Calculated properties

| crystal | space group | system | functional | remark | result |
|---|---|---|---|---|---|
| Al4SiO8 | C2/m | aluminum interstitial | HSE06 | further charges may be stable | (+3/+1) defect level above the top of the valence band 4.21 eV; (+3/+1) defect level below the bottom of the conduction band 2.42 eV; (+1/0) defect level above the top of the valence band 6.55 eV; (+1/0) defect level below the bottom of the conduction band 0.08 eV |
| wurtzite ZnO | P63mc | Si on O's site | HSE06 | further charges may be stable | (+4/+2) defect level above the top of the valence band 1.69 eV; (+4/+2) defect level below the bottom of the conduction band 0.84 eV; (+2/+1) defect level above the top of the valence band 2.40 eV; (+2/+1) defect level below the bottom of the conduction band 0.13 eV; (+1/0) defect level below the bottom of the conduction band 0.03 eV |